Crystal & System & Method & Remark & ¹⁷O a$_{iso}$ [MHz] & Smallest-magnitude principal value of the ¹⁷O hyperfine tensor [MHz] & Principal ¹⁷O HFCC (middle in magnitude) [MHz] & ¹⁷O hyperfine tensor eigenvalue of greatest magnitude [MHz] \\
\hline
amorphous InGaZnO4 of low density (5.53 g/cm³) & O atom (neighbours Zn at 2.03 Å (which has 4 O), In at 2.12 Å (5 O), Zn at 2.15 Å (5 O), In at 2.16 Å (6 O); 4.91 Å from the defect) at an O vacancy (charge +1; the missing O was bonded to 1 Ga and 2 Zn; nearest metals Ga at 1.8 Å, Zn at 1.9 Å, Zn at 2.2 Å, Zn at 3.2 Å and Zn at 3.5 Å) & DFT-r2SCAN & not checked against measurements; a learned potential made the glass; this form is never the stable one in HSE06 & -67.0 & -51.0 & -51.0 & -98.0 \\